First-principles data

Task: estimate the DD-RSH-CAM result for hydrogen at an interstitial site in ordered Mg0.5Zn0.5Se (space group I-42d).
Answer: (-/+) defect level above the top of the valence band 2.33 eV and (-/+) defect level below the bottom of the conduction band 1.51 eV

Task: estimate the DD-RSH-CAM result for antisite zinc on the selenium sublattice in ordered Mg0.125Zn0.875Se (space group F-43m) (site 16e at 0.63 0.63 0.63).
Answer: PL band width W(300 K) for hole capture by the +1 state 0.48 eV

Task: estimate the r2SCAN meta-GGA result for the neutral oxygen vacancy in V4SnO12 (space group C2) (site 4c at 0.17 0.68 0.46, O-rich).
Answer: E_f (unrelaxed) 3.85 eV and change in net magnetic moment 2 Bohr magnetons

Task: estimate the HSE06 hybrid DFT result for boron at the silicon position adjacent to boron at the silicon position in beta-trisilicon tetranitride (remark: the host may rearrange around B_Si–B_Si(0)).
Answer: binding energy Eb (> 0 is attractive) for B_{Si}^0 + B_{Si}^0 -> (B_{Si}-B_{Si})^0 1.16 eV

Q: What does r2SCAN meta-GGA give for a randomly mixed alloy of Sr0.767Y0.233Si (space group Cmcm)?
A: The ΔE_mix is 61.6 meV atom⁻¹, the interaction parameter Ω is 0.688 eV per shared site, the density is 3.70 g/cm^3 and the volume expansion relative to Vegard's rule is -0.7 %.

Q: What does r2SCAN meta-GGA give for the (0001) surface plane of Cr3InMn2Se8 (space group R-3m) (outermost layer half a layer of In, subsurface Mn)?
A: The calculated electronic band gap of the surface is 0.00 eV.

Q: What does r²SCAN with HSE06 band edges give for a native molybdenum interstitial in wolframite-type magnesium molybdate (in the growth that favours it most) (remark: further charges may be stable)?
A: The formation energy at the VBM for charge state 0 is 2.00 eV.

Task: estimate the r2SCAN meta-GGA result for the (100) surface plane of TiRu2Si (space group Fm-3m) (outermost layer half a layer of Ru, subsurface TiSi).
Answer: work function 3.5 eV